Calculated properties

HSE06 run on Nb5HfC4 (C2/m, #12) finished: average DOS within approximately ±0.2 eV of the Fermi level = 0.288 states/eV per atom
r2SCAN+D3(BJ) run on HfV2SnS8 (Pm), sheet, 2 layers finished: average DOS within approximately ±0.2 eV of the Fermi level = 0.316 states/eV per atom, spin polarization ratio near the Fermi energy = 93.27 %, maximum local spin moment = 1.238 μB
r²SCAN run on Al4Co3(10-11) slab (R-3m, #166), slab thickness = 10.2 Å finished: average DOS within approximately ±0.2 eV of the Fermi level = 0.544 states/eV per atom, spin polarization ratio near the Fermi energy = -27.81 %, maximum local spin moment = 1.331 μB
PBEsol run on Ni4Rh3 (I4/mmm, #139) finished: average DOS within approximately ±0.2 eV of the Fermi level = 1.636 states/eV per atom, spin polarization ratio near the Fermi energy = -25.98 %, arithmetic mean of the Voigt and Reuss shear moduli = 117.3 GPa, Young's modulus (Voigt–Reuss–Hill average) = 303.0 GPa, elastic tensor component C11 = 418.1 GPa, elastic tensor component C12 = 140.0 GPa